tetragonal AlPbF$_{5}$ (P4) / r²SCAN / net magnetization: 0.00 μB/atom
rhombohedral NbAs$_{2}$S$_{2}$ (R3m) / r2SCAN+D3 / net magnetization: 0.00 μB/atom
cubic Pb$_{3}$BaS$_{4}$ (Pm$\bar{3}$m) / r2SCAN+rVV10 / net magnetization: 0.00 μB/atom
cubic MoRbO$_{3}$ (Pm$\bar{3}$m) / r²SCAN (remark: the magnetic order is undecided) / net magnetization: 0.03 μB/atom
tetragonal Nb$_{2}$MgSi$_{2}$ (P4/mbm) / GGA-PBEsol / net magnetization: 0.00 μB/atom
orthorhombic NaSi$_{2}$N$_{3}$ (Cmc2$_{1}$) / r2SCAN+rVV10 / net magnetization: 0.00 μB/atom
monoclinic Ni$_{2}$Mn$_{2}$LiP$_{12}$ (P2$_{1}$/m) / r²SCAN / net magnetization: 0.05 μB/atom
Na2MgSnTe4 (I-4) / r2SCAN+rVV10 / net magnetization: 0.00 μB/atom
LaYSc (I4mm) / r²SCAN / net magnetization: 0.26 μB/atom
trigonal CaSiBr (P$\bar{3}$m1) / GGA-PBE / net magnetization: 0.00 μB/atom
monoclinic AuSbSe (Cm) / r2SCAN+D4 / net magnetization: 0.00 μB/atom
hexagonal Al$_{3}$Ni$_{2}$La (P6/mmm) / r²SCAN / net magnetization: 0.00 μB/atom
CeTcPN (P4/nmm) / r²SCAN / net magnetization: 0.08 μB/atom
orthorhombic GaPdRh (Pnma) / r²SCAN / net magnetization: 0.00 μB/atom
cubic Ca$_{2}$NH (Fd$\bar{3}$m) / HSE06 / net magnetization: 0.00 μB/atom
Cu3MgS8 (P21) / r²SCAN / net magnetization: 0.00 μB/atom